r2SCAN (VASP) gives interstitial lithium at a coherent (111) twin boundary in gallium arsenide (F-43m) (rotation twin, q = +1) a net atomic charge of Li from Bader analysis, lowest-energy site in the fault of 0.9 e, a distance from Li to its nearest As neighbour at the most energetically favourable site in the fault of 2.636 Å, a Bader charge of Li far from the fault of 0.9 e and a shortest Li–As bond length far from the fault of 2.497 Å.
RPBE predicts that O at the asymmetric 31° grain boundary (-5 -3 4)/(-3 2 1) in θ-CuAl2 (lowest-energy structure located, 3.63 solutes per nm²) (remark: not checked against measurements; the solute changed the boundary's structure) has an average segregation energy per solute atom relative to the most stable site in bulk CuAl2 (negative if bound) of -0.32 eV.
r²SCAN gives As on Si's site next to interstitial C in diamond cubic Si (Fd-3m) (net spin 0 μB at charge +1 and 1 μB at charge 0, in a metastable form at charge 0) (remark: this method missed its lab check) an E(+/0) - E_VBM of 0.46 eV and an E_CBM - E(+/0) of 0.32 eV.
GGA-PBEsol predicts that O(i) migration in β-silicon nitride (path: the lowest for long-range travel along one line, charge 0) (remark: not checked against measurements) has a lowest principal value of the elastic dipole difference, saddle point minus orientation-averaged ground state (positive = expansive) of -3.1 eV, a middle principal value of the elastic dipole difference between the transition state and the orientational average of the ground state, positive for expansion of 4.3 eV and a largest eigenvalue of ΔPij = Pij(saddle) − ⟨Pij(ground state)⟩ averaged over orientations (positive for lattice expansion) of 8.0 eV.
CCSD(T)//ωB97X-D3(BJ) gives the gas-phase dissociation GeH(OMe) → GeH + OCH3 (remark: not checked against measurements) a bond dissociation energy at 0 K of 3.83 eV.
LAK ΔSCF on r2SCAN geometries predicts that a Zn atom (with a share of the trapped electrons; neighbours O at 1.97, 1.99 and 2.17 Å; nearest metal Ga at 2.66 Å; 1.49 Å from the defect) at an O vacancy (charge 0; the missing O was bonded to 1 Ga and 2 Zn; nearest metals Zn at 1.5 Å, Ga at 1.7 Å, Zn at 1.9 Å, Zn at 3.2 Å and Zn at 3.5 Å) in a-InGaZnO4 cooled at a rate of 3 × 10¹² K/s (remark: not checked against measurements; a learned potential made the glass) has a XPS chemical shift ΔEb of the Zn 2p level relative to its mean in the defect-free film of 0.14 eV.
r2SCAN-D4//ωB97X-D3(BJ) gives loss of neutral HfCl3 on electron ionization of gaseous HfCl3(OCH2CF3) to leave a rearranged OCH2CF3⁺ cation and 2 free electrons (remark: not checked against measurements) a thermochemical threshold at 0 K of 13.15 eV.
r²SCAN predicts that off-center C on the Cu site in Al3Cu2 (P-3m1) (remark: may depend on the cell's size) has an Ω_rel (supercell size: 180 sites) of -1.4 Å3, a d_min(defect–Al) of 1.92 Å, an off-center displacement of the C defect atom of 0.92 Å and a net atomic charge of the C defect atom from Bader analysis of -3.12 e.
HSE predicts that Ir on Si's site in alpha-quartz SiO2 (P3221) (in its lowest form at each charge) (remark: the supercell may bias an open shell's anisotropy; not checked against measurements) has a ΔEf (q = -1, EF = E_VBM) at a hydrostatic volume change ΔV/V0 = -1.5% of 36 meV, a ΔEf (q = -1, EF = E_VBM) at a hydrostatic volume change ΔV/V0 = +1.5% of -32 meV, a strain-induced shift in formation energy under -2% in-plane biaxial strain on (001), q = -1, EF = E_VBM of -19 meV, a strain-induced shift in formation energy under +2% in-plane biaxial strain on (001), q = -1, EF = E_VBM of 39 meV, a strain-induced shift in formation energy for the lowest-energy defect orientation, uniaxial stress along [100], -1% strain, q = -1, EF = E_VBM of -40 meV and a strain-induced shift in formation energy for the lowest-energy defect orientation, uniaxial stress along [100], +1% strain, q = -1, EF = E_VBM of -70 meV.
r2SCAN+rVV10 gives W_6 cluster on 1L-WS2 (most stable structure located, not reacted with the substrate) (remark: this method missed its lab check; rests on an intact structure that is metastable against reacting with the surface) an E_detach (one atom to an isolated adatom) of 5.48 eV, a splitting energy into 4-atom + 2-atom adsorbed clusters of 6.65 eV and a splitting energy into 3-atom + 3-atom adsorbed clusters of 7.88 eV.
ωB97X-D3(BJ) predicts that gaseous SnS2⁻ (doublet, anion of: tin disulfide) has a harmonic wave number ν̃ of vibration 1 of 3 in order of increasing energy of 124 cm^-1, a harmonic wave number ν̃ of vibration 2 of 3 in order of increasing energy of 407 cm^-1 and a harmonic wave number ν̃ of vibration 3 of 3 in order of increasing energy of 435 cm^-1.
r²SCAN predicts that the coincidence interface of B20 CoSi(001) with Ru(0001) (matched at 5:15 surface cells, rotated by 11.6°, Ru strained by 2.5% and -1.4%) (remark: not checked against measurements; an idealized interface; the interface was relaxed in a higher electronic state; its electronic or magnetic state is unsure) has a W_sep for cleavage within the CoSi, interfacial CoSi layer left on the interface of 3.40 J/m2.
r2SCAN-D4//ωB97X-D3(BJ) predicts that the gas-phase ion-pair formation e⁻ + Ge(vinyl)3 → Ge(vinyl)2⁺ + C2H3⁻ + e⁻ (remark: not checked against measurements) has a thermochemical threshold at 0 K of 9.56 eV.
one-shot HSE06 on r2SCAN+rVV10 orbitals and geometries predicts that a polar o-phase (Pca21) ZrO2 (001) film with 6 layers of metal ions and vacuum on both sides (polar c axis, 1×2 supercell, 2 OH⁻ adsorbed on the positive surface and as many H⁺ on the negative, 2 Al substituting for Zr and 1 O vacancy, all per 53 Å² cell, dopants in the central layers) (remark: not checked against measurements; the doped film is only metastable; sensitive to the arrangement of H; the k-mesh can miss a band edge) has an ionization energy I at the face with positive polarization charge of 7.64 eV, an E_vac − E_VBM at the negative polar surface of 6.45 eV, an EA (positive polar face) of 2.47 eV, an electron affinity of the negative polar surface of 1.29 eV and a theoretical VBM–CBM gap (counting any surface states) of 5.17 eV.
transition-state theory on r2SCAN+rVV10 gives tricarbonyl(trimethylenemethane)ruthenium adsorbed on a full inhibitor layer of pyridine (bound by pyridine → pyridine*; 2.5 per nm²) on bare (0001) face of ruthenium (1.57 nm² periodic slab, gas held at 10 Pa) (remark: not checked against measurements; with estimated vibrations) a log10 θ_mol,eq (fractional, non-reactive) at 250 °C of -8.0.
RPBE//rev-vdW-DF2 gives the reaction Si(CH3)3(N(C(CH3)(NCH3))(CH3))* → Me-amd* + Si(CH3)3* on Cu(111) (Me-amd: N,N'-dimethylacetamidinate) (remark: the reactant is unbound in this method, so this means little) a forward barrier Ea,fwd, referenced to the adsorbed reactant of 1.89 eV.
r2SCAN+rVV10//rev-vdW-DF2 gives the bond-breaking step that turns adsorbed NH2 into adsorbed NH plus hydrogen adatom on Al/Co-terminated CoAl(110) (remark: the same calculation in rev-vdW-DF2 missed its lab check; the slab's lower magnetic state isn't used) a forward barrier Ea,fwd, referenced to the adsorbed reactant of 0.51 eV.
r²SCAN predicts that the asymmetric 27.8° grain boundary (2 -8 7)/(-10 4 1) (Σ13) in fcc Rh has an areal excess volume of 0.25 Å and a minimum Rh-Rh internuclear distance of 2.42 Å.
PBEsol ΔSCF on r2SCAN geometries predicts that a Zr atom (bonded to 7 O at 2.06 to 2.40 Å; 4.8 Å into the amorphous ZrO2 from the electrode's outer plane) in a stack of amorphous ZrO2 between Pt(111) electrodes (remark: atoms' shifts narrowly missed their lab check; one small model of the interface; the shift's zero is unsure by a few tenths of an eV) has an EB − ⟨EB⟩ for Zr 3d (average taken in amorphous ZrO2, 3–5.5 Å from the metal) of 0.11 eV, an initial-state Zr 3d binding-energy shift, referenced to the average in the a-ZrO2 at 3–5.5 Å from the metal of 0.18 eV and a final-state (relaxation) component of the Zr 3d chemical shift referenced to the mean peak position in amorphous ZrO2 at 3 to 5.5 Å from the metal of -0.07 eV.
RPBE//r2SCAN+rVV10 gives the reaction Hf(CH3CN)2* + 4 F* → Hf vacancy + HfF4(CH3CN)2(g) at a top Hf atom (originally bonded to already come out onto the surface, 6.3 Å from its site, and has 6 F) on F-terminated m-HfO2(-111) (18.3 F nm⁻²) (with surface reconstruction, 1.31 nm² surface cell) (remark: not checked against measurements; the surface has many rebuilt forms, and lower ones may exist; the surface is metastable, as it has a lower form) an energy cost of releasing the etch product from the surface into the gas phase of 1.08 eV.
DD-PBE0 on HSE06 geometries gives B substituting for C in zinc-blende silicon carbide (3C polytype, charge +1, spin 1, about C3v symmetry, nucleus: C with 4 Si at 1.86 to 1.89 Å, 3.17 Å from the atom with the most spin, mean of 3 alike) (remark: the ground state is unsure) an isotropic ¹³C hyperfine coupling constant of 0.71 MHz, a dipolar part of the ¹³C hyperfine interaction, (A∥ − A_iso)/2 of 1.79 MHz and a spin-up minus spin-down electron count in the atom's Voronoi cell of 0.029 electrons.
transition-state theory on r2SCAN-D4//ωB97M-V with Lindemann falloff predicts that the gas-phase reaction Co(tmeda)Cl2 → Co(CH3N(CH2)CH2CH2N(CH3)CH3)Cl + HCl (tmeda: tetramethylethylenediamine) (remark: the same calculation in ωB97M-V missed its lab check on main-group rates; the saddle lies below the separated products; a ground state's spin is unsure; a bond opens before this saddle, over an unknown barrier) has an upper-limit log10 k (k in s⁻¹) at 300 °C with 100 Pa of N2 as bath gas of -6.3.
transition-state theory on rev-vdW-DF2//r2SCAN+rVV10 predicts that the reaction HfCl4 → HfCl3* + Cl* at a full inhibitor layer of aniline (bound by aniline + OH* → C6H6N* + H2O; 3.6 per nm²), less one molecule per cell, on OH-covered wurtzite CoO(0001) (5.7 bridging OH/nm²) as a model for the native oxide on Co (1.40 nm² periodic slab, gas held at 10 Pa) (remark: not checked against measurements; the product can fall back, so it assumes a further step that takes 1 s; this method nearly closes the oxide's gap; with estimated vibrations) has a log10(r_net / s⁻¹) per site at 150 °C, competing reactions neglected of 0.2, a log10(r_net / s⁻¹) per site at 250 °C, competing reactions neglected of 0.4 and a log10(r_net / s⁻¹) per site at 350 °C, competing reactions neglected of 0.5.
r2SCAN+rVV10 predicts that MoCl5 adsorbed on bare TiN(100) (1.16 nm² cell) has an adsorption-induced dipole moment per cell, positive if its positive end points away from the surface of -1.54 e Å, a ΔΦ_ads of 2.36 eV, a ZPVE contribution to the adsorption energy of 0.04 eV and a harmonic adsorption entropy at 250 °C and 1 bar of -214 J/(mol K).